Computed values

CaZnSeTe [R3m]; DFT-LDA; calculated direct band gap 1.365 eV
CdMnCl4, free-standing 2D crystal, strained +3.6% along both in-plane axes; GGA-PBEsol; CBM depth below vacuum 4.5 eV